Calculated properties

* Mn3HgSeTe3 [P3m1, No. 156], on the lattice of HgZn3SeTe3: DFT-r2SCAN largest single-site spin moment (m_max) 4.542 μ_B
* CsNaMoCl6 [P312], +2.4% biaxial strain in the (0001) plane: r²SCAN+rVV10 largest single-site spin moment (m_max) 1.523 μ_B